{"compound": "single Ag adatom at a close-packed step of Cu(100)", "method": "transition-state theory on PBEsol with r²SCAN+rVV10's prefactor", "remark": "the same calculation in r2SCAN+rVV10 missed its lab check on barriers", "adatom jump rate per path on the terrace at 25 °C [s⁻¹]": 48000, "adatom jump rate per path on the terrace at 100 °C [s⁻¹]": 1.7e+06, "adatom jump rate per path on the terrace at 250 °C [s⁻¹]": 9.7e+07, "adatom jump rate per path on the terrace at 400 °C [s⁻¹]": 9.1e+08}
{"compound": "single Ir adatom at an A-type step on Ir(111) with Sn in every other edge site", "method": "transition-state theory on RPBE with r²SCAN+rVV10's prefactor", "remark": "the same calculation in r2SCAN+rVV10 missed its lab check on barriers; the adatom is metastable, as it's lower once it enters or rearranges the surface; the added element's arrangement is assumed", "adatom jump rate per path on the terrace at 25 °C [s⁻¹]": 2e+06, "adatom jump rate per path on the terrace at 100 °C [s⁻¹]": 3.3e+07, "adatom jump rate per path on the terrace at 250 °C [s⁻¹]": 8e+08, "adatom jump rate per path on the terrace at 400 °C [s⁻¹]": 4.7e+09}
{"compound": "one adsorbed tungsten atom at a step with a triangular microfacet (B type) on the (111) surface of rhodium", "method": "transition-state theory on PBEsol", "remark": "the same calculation in r2SCAN+rVV10 missed its lab check on barriers; the adatom is metastable, as it's lower once it enters or rearranges the surface", "adatom jump rate per path on the terrace at 25 °C [s⁻¹]": 71000, "adatom jump rate per path on the terrace at 100 °C [s⁻¹]": 2.4e+06, "adatom jump rate per path on the terrace at 250 °C [s⁻¹]": 1.3e+08, "adatom jump rate per path on the terrace at 400 °C [s⁻¹]": 1.2e+09}